We ran AM05 on a neutral vacant N site (VN) (site 2 of 6) in InGa2Al5N8 (Pmm2) (32-atom host supercell) (remark: doubtful) and found that its computed largest energy gap near the Fermi level is 1.708 eV.
We ran HSE06 on neutral O at an interstitial site (O_i) in Fr2NaFeCl6 (Fm-3m) (30-atom host supercell) and found that its computed largest energy gap near the Fermi level is 2.877 eV, its computed occupied-unoccupied gap is 2.877 eV, its net spin magnetic moment per cell is 17 μ_B and its largest atomic spin magnetic moment is 4.199 μ_B.
We ran DD-PBE0 on Zr3GeO8 (I-42m) and found that its computed largest energy gap near the Fermi level is 6.129 eV and its computed occupied-unoccupied gap is 6.129 eV.
We ran HSE06 on neutral antisite Bi on the In sublattice (BiIn) in Bi3InS6 (Cmc21) (40-atom host supercell) and found that its computed largest energy gap near the Fermi level is 1.843 eV and its computed occupied-unoccupied gap is 1.843 eV.
When Si replacing As (SiAs) in Bi4As2Se3 (P-3m1) (site fraction 1/8) is calculated with r2SCAN+D3(BJ), the computed largest energy gap near the Fermi level is 0.452 eV and the computed occupied-unoccupied gap is 0.000 eV.
When Al replacing Zn (AlZn) (next to 4 Te) in Zn3STe2 (C222) (site fraction 1/12) is calculated with r2SCAN, the computed largest energy gap near the Fermi level is 0.790 eV and the computed occupied-unoccupied gap is 0.000 eV.
When Mo substituting for Sb (site 2 of 2) in hexagonal GeSb4Te7 (P-3m1) (1 in 12) is calculated with HSE06, the computed largest energy gap near the Fermi level is 0.525 eV, the computed occupied-unoccupied gap is 0.525 eV, the net spin magnetic moment per cell is 3 μ_B and the largest atomic spin magnetic moment is 2.436 μ_B. As measured, GeSb4Te7 (amorphous) has an optical gap of 0.5 eV (film, optical transmission).
When Pb5Sn2S7 (P-1) is calculated with HSE06, the computed largest energy gap near the Fermi level is 0.264 eV and the computed occupied-unoccupied gap is 0.264 eV.
We ran HSE06 on TiMnCoSn (F-43m) and found that its computed largest energy gap near the Fermi level is 0.988 eV and its computed occupied-unoccupied gap is 0.988 eV.
When monoclinic LaPO4 is calculated with r2SCANh, the computed largest energy gap near the Fermi level is 6.845 eV and the computed occupied-unoccupied gap is 6.845 eV. Experimentally, LaPO4 (P21/c) has a band gap of 8.7 eV.
When Mg5CrSi6O18 (P-1) (middle pair) is calculated with HSE06, the computed largest energy gap near the Fermi level is 3.687 eV, the computed occupied-unoccupied gap is 3.687 eV, the net spin magnetic moment per cell is 8 μ_B and the largest atomic spin magnetic moment is 3.321 μ_B.
When c-In2O3 is calculated with SCAN+rVV10, the computed largest energy gap near the Fermi level is 1.527 eV and the computed occupied-unoccupied gap is 1.527 eV. In the lab, it shows a band gap of 2.8 eV (cubic).